DFT results

At the PBE+rVV10L+U level, tetragonal Pb$_{2}$HfTiO$_{6}$ (No. 123) shows a hole mass (harmonic mean over directions) of 0.464 m_e.